Task: estimate the DFT-PBE result for the (112) surface of BaAg2Sn2 (space group I4/mmm).
Answer: γ_surf 0.55 J/m²

Task: estimate the r2SCAN+rVV10 result for hexagonal AcS(101̄1) surface (space group P6₃/mmc, hexagonal).
Answer: γ_surf 0.91 J/m²

Task: estimate the DFT-r2SCAN result for Hᵢ in cubic Zr₆Cu₁₆Al₇ (space group Fm3̄m, cubic).
Answer: E_b of one added H atom 0.67 eV, volume change on inserting one H atom -0.3 Å³ and change in total magnetic moment of the cell on adding one H atom 0.00 Bohr magnetons

Task: estimate the r2SCAN+U result for Na2MnTeO6 (space group R3).
Answer: atomic volume 12.0 A^3/atom